an adlayer of OH on Ni-terminated δ-Ni2Si(100) (axes b < a < c), 1.05 nm² cell; RPBE//rev-vdW-DF2 (remark: not checked against measurements); mean formation energy per adsorbate (1.0 per nm², against H2O(g) and H2(g)) -0.26 eV; mean formation energy per adsorbate (3.8 per nm², against H2O(g) and H2(g)) -0.30 eV; mean formation energy per adsorbate (5.7 per nm², against H2O(g) and H2(g)) -0.21 eV